Ba3FeTa2O9 (space group C2/m) by HSE06 → theoretical band gap Eg 2.4 eV
La8CuMn7O24 (space group Pm-3m) by HSE06 → theoretical band gap Eg 0.0 eV
RbCuS (space group Pnma) by HSE06 → theoretical band gap Eg 3.0 eV
PbSnTe2 (space group R3m) by GW (G₀W₀@r2SCAN) → theoretical band gap Eg 0.7 eV
Cs3BaPb2Cl9 (space group P-3m1) by HSE06 → theoretical band gap Eg 4.2 eV
AuSbO4 (space group Cmmm) by HSE06 → theoretical band gap Eg 2.6 eV
ScMg5Ag6 (space group Immm) by r²SCAN → theoretical band gap Eg 0.0 eV
Rb3DyY2Se6 (space group C2/m) by HSE06 (remark: 4f levels left out) → theoretical band gap Eg 2.8 eV
NaAgRhCl6 (space group P-31c) by r²SCAN → theoretical band gap Eg 0.0 eV
Cs2PbZn2S4 (space group C2/m) by HSE06 → theoretical band gap Eg 2.3 eV
Ag2MnV2Se6 (space group C2/m) by HSE06 → theoretical band gap Eg 0.0 eV
Na2Tl2OBr2 (space group I4/mmm) by HSE06 → theoretical band gap Eg 3.1 eV